First-principles data

Q: What does PBE+D3(BJ) give for In2Ga2SSe3 in P3m1 (+1% biaxial strain in the (0001) plane)?
A: The lowest zone-center optical phonon frequency (negative if imaginary) is 20.19 cm⁻¹.